compound & system & theory & remark & result \\
\hline
aqueous cleavage of the Si-O bond of Si(OH)3-OCH3 (a cluster model of deposited SiO2) by HF2⁻ & 3 added explicit waters, c(etchant) = 1 mol/L, along the associative path & LC-ωPBE-D3(BJ)/SMD//B3LYP-D4 & this method missed its lab check; the change with temperature is unreliable & log10(k$_{Eyring}$/s⁻¹) per bond at 80 °C with 1 mol/L etchant 2.4 \\
the aqueous oxidation of the Si-Si bond of Si(SiH3)2(OH)-SiH3 (a cluster model of silicon) by HO2⁻ & 3 further explicit waters, etchant at 1 mol/L, multistep oxidation & DLPNO-CCSD(T)/CBS//B3LYP-D4 plus ωB97M-V/SMD solvation & this method missed its lab check; the change with temperature is unreliable & log10(k$_{Eyring}$/s⁻¹) per bond at 80 °C with 1 mol/L etchant 7.2 \\
Si–O bond cleavage in SiF$_{3}$-OSi(OSiH$_{3}$)$_{3}$ (a cluster model of SiO$_{2}$) by F⁻ in aqueous solution & 3 added explicit waters, c(etchant) = 1 mol/L, along the associative path & PBE0-D3(BJ)/SMD//B3LYP-D4 & this method missed its lab check; the change with temperature is unreliable & log10(k$_{Eyring}$/s⁻¹) per bond at 80 °C with 1 mol/L etchant 5.3 \\
Si-H bond breaking by aqueous OH⁻ etchant on silicon (SiH(SiH$_{3}$)$_{2}$-H cluster model) & 6 added explicit waters, c(etchant) = 1 mol/L, along the associative path & r2SCAN-D4/SMD//B3LYP-D4 & this method missed its lab check; the change with temperature is unreliable & log10(k$_{Eyring}$/s⁻¹) per bond at 80 °C with 1 mol/L etchant 2.6 \\
aqueous oxidation of the Si-H bond of Si(SiH3)3-H (a cluster model of silicon) by H2O2 with HCl & 3 extra explicit H2O, preassociated etchant at 1 mol/L, concerted oxidation & LC-ωPBE-D3(BJ)/SMD//B3LYP-D4 & this method missed its lab check; the change with temperature is unreliable & log10(k$_{Eyring}$/s⁻¹) per bond at 80 °C with 1 mol/L pre-associated etchant -12.1 \\
the aqueous cleavage of the Ta-O bond of TaO(OH)2-OTaO(OH)2 (a cluster model of Ta2O5) by HF2⁻ & 3 further explicit waters, etchant at 1 mol/L, a path on which the metal first binds the new group & r2SCAN-D4/SMD//B3LYP-D4 & this method missed its lab check; the change with temperature is unreliable; rough, as its top isn't a saddle; the metal has fewer neighbors than in many solids, so may react far more easily than its film; the metal may hold too few waters; ωB97M-V's barriers on metals are below measured ones; forms with a further bridge, which can be much lower, were left out & log10(k$_{Eyring}$/s⁻¹) per bond at 80 °C with 1 mol/L etchant 1.2 \\
Si–C bond hydrolysis of the low-k SiCOH model cluster SiF$_{3}$-CH$_{3}$ in liquid water & no further explicit waters, etchant at 1 mol/L, direct path with no adduct & r2SCAN-D4/SMD//B3LYP-D4 & this method missed its lab check; the change with temperature is unreliable & log10 of the reaction rate per bond in 1/s from the Eyring equation for pure water at 80 °C -14.4; log10 of the reaction rate per bond in 1/s from the Eyring equation for pure water at 160 °C -10.3 \\
H$_{3}$PO$_{4}$-mediated Al–O bond scission in [Al(OH)$_{3}$–OSi(OH)$_{3}$]⁻ (Al silicate cluster model) in water & pathway with the entering group first bound to the metal, at 1 M etchant with 3 more explicit waters & PBE0-D3(BJ)/SMD//B3LYP-D4 & this method missed its lab check; the change with temperature is unreliable; the metal has fewer neighbors than in many solids, so may react far more easily than its film; the metal may hold too few waters; ωB97M-V's barriers on metals are below measured ones; forms with a further bridge, which can be much lower, were left out & log10(k$_{Eyring}$/s⁻¹) per bond at 80 °C with 1 mol/L etchant 5.5; log10(k$_{Eyring}$/s⁻¹) per bond at 160 °C with 1 mol/L etchant 6.6 \\
the aqueous cleavage of the Ti-O bond of TiF3-OTi(OH)3 (a cluster model of TiO2) by H3PO4 & 3 further explicit waters, etchant at 1 mol/L, a path on which the metal first binds the new group & PBE0-D3(BJ)/SMD//B3LYP-D4 & this method missed its lab check; the change with temperature is unreliable; the metal has fewer neighbors than in many solids, so may react far more easily than its film; the metal may hold too few waters; ωB97M-V's barriers on metals are below measured ones; forms with a further bridge, which can be much lower, were left out & log10(k$_{Eyring}$/s⁻¹) per bond at 80 °C with 1 mol/L etchant 6.3; log10(k$_{Eyring}$/s⁻¹) per bond at 160 °C with 1 mol/L etchant 7.6 \\
aqueous-phase reaction of HF with Si(OH)$_{3}$-SiH$_{2}$OH (Si cluster model) that breaks the Si-Si bond & 3 added explicit waters, c(etchant) = 1 mol/L, along the associative path & ωB97M-V/C-PCM//B3LYP-D4 & this method missed its lab check; the change with temperature is unreliable & log10(k$_{Eyring}$/s⁻¹) per bond at 80 °C with 1 mol/L etchant -1.4 \\
the aqueous cleavage of the Si-O bond of Si(OSiH3)2(OH)-OSiH3 (a cluster model of SiO2) by water (helped by NH3) & 3 further explicit waters, etchant at 1 mol/L, associative path & ωB97M-V/C-PCM//B3LYP-D4 & this method missed its lab check; the change with temperature is unreliable & log10(k$_{Eyring}$/s⁻¹) per bond at 80 °C with 1 mol/L etchant 1.8 \\
Ga–N bond cleavage in GaCl$_{2}$(H$_{2}$O)-NH$_{2}$ (a cluster model of GaN) by HCl in aqueous solution & 3 additional explicit water molecules, 1 M preassociated etchant, incoming ligand binds to the metal first & ωB97M-V/C-PCM//B3LYP-D4 & this method missed its lab check; the change with temperature is unreliable; the metal has fewer neighbors than in many solids, so may react far more easily than its film; the metal may hold too few waters; ωB97M-V's barriers on metals are below measured ones & log10(k$_{Eyring}$/s⁻¹) per bond at 80 °C with 1 mol/L pre-associated etchant 5.3 \\
aqueous cleavage of the Si-O bond of Si(OH)2-O in the ring Si(OH)2O(SiH2O)4 (a cluster model of SiO2) by water & model with 3 extra explicit waters, reacting associatively in pure water & LC-ωPBE-D3(BJ)/SMD//B3LYP-D4 & this method missed its lab check; the change with temperature is unreliable & log10 of the reaction rate per bond in 1/s from the Eyring equation for pure water at 80 °C -0.3; log10 of the reaction rate per bond in 1/s from the Eyring equation for pure water at 160 °C 0.2 \\
aqueous cleavage of the Si-O bond of Si(OH)3-OSO2OH (a cluster model of SiO2 in sulfuric acid) by acid hydrolysis with H3O⁺ & 3 added explicit waters, c(etchant) = 1 mol/L, along the associative path & LC-ωPBE-D3(BJ)/SMD//B3LYP-D4 & this method missed its lab check; the change with temperature is unreliable; probably too high, as the hydronium must stay beside the bond & log10(k$_{Eyring}$/s⁻¹) per bond at 80 °C with 1 mol/L etchant 6.2; log10(k$_{Eyring}$/s⁻¹) per bond at 160 °C with 1 mol/L etchant 5.4 \\
Ta–N hydrolysis step in wet etching of surface-oxidized tantalum nitride by aqueous acid (H$_{3}$O⁺ on the TaO(OH)$_{2}$-NHTaO(OH)$_{2}$ cluster) & explicit solvation by 3 extra waters, 1 molar etchant, hydrolytic mechanism & LC-ωPBE-D3(BJ)/SMD//B3LYP-D4 & this method missed its lab check; the change with temperature is unreliable; the metal has fewer neighbors than in many solids, so may react far more easily than its film; the metal may hold too few waters; ωB97M-V's barriers on metals are below measured ones; forms with a further bridge, which can be much lower, were left out & log10(k$_{Eyring}$/s⁻¹) per bond at 80 °C with 1 mol/L etchant 6.0; log10(k$_{Eyring}$/s⁻¹) per bond at 160 °C with 1 mol/L etchant 7.4 \\
the aqueous cleavage of the Ge-Cl bond of Ge(OH)3-Cl by HF & 3 further explicit waters, etchant at 1 mol/L, associative path & ωB97M-V/C-PCM//B3LYP-D4 & this method missed its lab check; the change with temperature is unreliable & log10(k$_{Eyring}$/s⁻¹) per bond at 80 °C with 1 mol/L etchant 6.0 \\
Si–N bond scission by N(CH$_{3}$)$_{4}$⁺/OH⁻ in water for the Si(NH$_{2}$)$_{3}$-N(SiH$_{3}$)$_{2}$ cluster model of silicon nitride & extra explicit H2O: 3, etchant: 1 mol/L, preassociated, mechanism: associative & PBE0-D3(BJ)/SMD//B3LYP-D4 & this method missed its lab check; the change with temperature is unreliable; ωB97M-V's Si-N barriers are far below those from measured etch rates & log10(k$_{Eyring}$/s⁻¹) per bond at 80 °C with 1 mol/L pre-associated etchant 3.0 \\